Computed values

InLuC3N6 (R3c); rev-vdW-DF2; mixing energy relative to Lu$_2$C$_3$N$_6$ and In$_2$C$_3$N$_6$ in the R$\bar{3}$c structure: 6.734 meV/atom